Compound & Case & Theory & Remark & Result \\
\hline
bare (110) face of tungsten & reaction HfCp(NMe2)3 → C11H22HfN3* + H* (by C-H scission; HfCp(NMe2)3 = (cyclopentadienyl)tris(dimethylamido)hafnium) at a full inhibitor layer of 2,2,6,6-tetramethyl-3,5-heptanedione (enol) (bound by Hthd → C11H19O2* + ½ H2; 1.3 per nm²), 1.48 nm² cell & r2SCAN+rVV10 & not checked against measurements; a product has no bond to the surface, and might desorb & reaction energy before product desorption, relative to the separated reactants -0.03 eV \\
surface reaction CH₃NH_ads → CH₃N_ads + H_ads on single-crystal Ru(0001) & - & optB88-vdW//rev-vdW-DF2 & not checked against measurements & reaction energy with each species adsorbed separately -0.81 eV \\
a-HfO₂ (6.7 OH/nm²) & reaction O-H* + Hf(NMe2)4 → O-Hf(NMe2)3* + HNMe2 (Hf(NMe2)4 = tetrakis(dimethylamido)hafnium) at a full inhibitor layer of chlorotrimethylsilane (bound by SiMe3Cl + H* → SiC3H9* + HCl; 2.5 per nm²), less one molecule per cell,, 1.19 nm² cell & HSE06-D3(BJ)//r2SCAN+rVV10 & not checked against measurements; one patch of a glass that a learned potential made & reaction energy before product desorption, relative to the separated reactants -1.73 eV; ΔE_rxn (separated reactants → separated products) -1.64 eV \\
Mo(110) surface, no adsorbates or surface termination groups & reaction ZnEt* → Zn* + Et* (further dissociation; following ZnEt2 → ZnEt* + Et*; the grafted Zn is bonded to three Mo of the surface), 1.12 nm² cell & r2SCAN+rVV10 & not checked against measurements & energy of the products relative to the reactants -0.48 eV; reaction energy for forming the product at the most favorable site found -0.63 eV \\